Formula	Space group	Case	Method	Remark	Result
RuRh	C2	-	DFT-PBEsol	-	density of states N(E) averaged over approximately E<sub>F</sub> ± 0.2 eV 0.945 states/eV per atom
Al4TeSeS2	Fmm2	-	DFT (r2SCAN)	-	density of states N(E) averaged over approximately E<sub>F</sub> ± 0.2 eV 0.074 states/eV per atom
CdAgCu	Imma, no. 74	(010) plane strained biaxially by +2%	AM05	-	density of states N(E) averaged over approximately E<sub>F</sub> ± 0.2 eV 0.345 states/eV per atom
Li<sub>2</sub>Br<sub>3</sub>	R-3c, no. 167	external pressure of 2 GPa	DFT (LDA)	-	density of states N(E) averaged over approximately E<sub>F</sub> ± 0.2 eV 0.964 states/eV per atom
IrCuAl2	P4mm	-	DFT-PBEsol	-	density of states N(E) averaged over approximately E<sub>F</sub> ± 0.2 eV 0.428 states/eV per atom; mean carrier speed at the Fermi energy 4.155 10⁵ m/s
WC-type MoP	-	-	AM05	-	density of states N(E) averaged over approximately E<sub>F</sub> ± 0.2 eV 0.378 states/eV per atom; mean carrier speed at the Fermi energy 6.396 10⁵ m/s
CaCuOSe	Pmmm, no. 47	-	PBE+D4	doubtful	density of states N(E) averaged over approximately E<sub>F</sub> ± 0.2 eV 0.275 states/eV per atom
BaSr3Pb4	Cm	-	DFT (LDA)	-	density of states N(E) averaged over approximately E<sub>F</sub> ± 0.2 eV 0.458 states/eV per atom